Computed values

* gaseous Rh(iPr-amd)(C2H4)⁻, doublet, anion of: (N,N'-diisopropylacetamidinato)(ethylene)rhodium: ωB97X-D3(BJ) Hirshfeld charge q(Rh) 0.16 e, Hirshfeld partial charge of the N,N'-diisopropylacetamidinate (amd) ligand -0.60 e, Hirshfeld fragment charge q(C2H4) -0.56 e, Hirshfeld spin population on the Rh atom 0.99, Hirshfeld spin population on the N,N'-diisopropylacetamidinato ligand 0.04, Hirshfeld spin population on the ethylene ligand -0.03